Mo$_{2}$WNb$_{3}$(010) surface (space group Cm), 8.0 Å film / HSE06 / workfunction: 3.72 eV
In$_{2}$PSb (space group P$\bar{3}$m1) / r2SCAN+D3(BJ) / electronic density of states near the Fermi level (within about 0.4 eV): 0.378 states/eV per atom
In$_{2}$ScYN$_{4}$ (space group P2/m), neutral Y on the Sc site, 32-atom cell, from the pure elements / HSE06 (remark: doubtful: it includes the strain energy of another functional's geometry) / defect formation enthalpy ΔH$_{f}$: 0.20 eV
BaYNO (space group Pca21), (110) surface, 10.9 Å film / HSE06 / calculated energy gap: 1.78 eV
IrFe$_{2}$Zr$_{3}$ (space group P4/mmm), Ag on the Ir site, 1 in 4 / PBEsol+DMFT / largest paramagnetic-state d-shell local moment at long times: 0.583 μ_B / maximum equal-time d-shell moment: 1.777 μ_B
B20 nickel monosilicide (space group P2$_{1}$3), Bi on the Si site, 1 in 16 / PET-OMat-S (machine-learned potential) / ΔE$_{sub}$: 2.91 eV
Ru5Rh (space group R32), (10-10) surface, 8.1 Å film / HSE06 / calculated energy gap: 0.00 eV
AlNbO4 (space group P2), F substituting for O (site 4 of 6), 1 in 24 / GGA-PBEsol (remark: doubtful: differences from other cells or methods may come from unequal k-meshes, smearings or other settings) / maximum local spin moment: 0.324 μ_B
AuPd$_{3}$Ca (space group Imma), neutral Pd vacancy (next to 2 Au, 1 Ca and 6 Pd), 30-atom cell / r²SCAN / electronic density of states near the Fermi level (within about 0.4 eV): 0.500 states/eV per atom
AgCaF$_{4}$ (space group I4/mcm) / GGA-PBEsol / atomic volume: 13.6 Å^3/atom
SnNbTaO$_{6}$ (space group C2) / r2SCAN+D3(BJ) / E$_{form}$: -2.68 eV/atom
CdI2-type silicon disulfide, Ru on the Si site, 1 in 9 / PET-OMat-S+D3(BJ) (machine-learned potential) / ΔE$_{sub}$: 1.28 eV
Ga6Al2AsSb7 (space group P3m1), neutral Al vacancy (site 2 of 2), 48-atom cell, from the pure elements / r²SCAN / defect formation enthalpy ΔH$_{f}$: 2.57 eV
In3GaSe2S2 (space group P3m1) / DD-r2SCANH / calculated widest DOS gap near the Fermi level E$_{F}$: 1.740 eV / calculated E$_{LUMO}$ − E$_{HOMO}$: 1.740 eV
Fe$_{2}$GdB$_{2}$(101) surface (space group I4/mmm), 10.0 Å film / rev-vdW-DF2+U+SOC / workfunction: 5.02 eV
Zn$_{2}$AuZr(110) surface (space group Fm$\bar{3}$m), 9.0 Å film / PET-OMAD-S (machine-learned potential) / surface energy γ: 1.28 J/m²